1. interface between BaTi and a-HfO2: r2SCAN (remark: a learned potential made the glass) work function of the parted electrode 2.48 eV, unrelaxed work of separation 2.65 J/m²
2. interface between Bi and a-HfO2: r2SCAN (remark: a learned potential made the glass) work function of the parted electrode 4.11 eV, unrelaxed work of separation 0.226 J/m²
3. interface between Zn and a-ZrO2: r2SCAN (remark: a learned potential made the glass) work function of the parted electrode 4.14 eV, unrelaxed work of separation 0.889 J/m²
4. interface between VSi and a-Al2O3: r2SCAN (remark: a learned potential made the glass) work function of the parted electrode 4.40 eV, unrelaxed work of separation 1.20 J/m²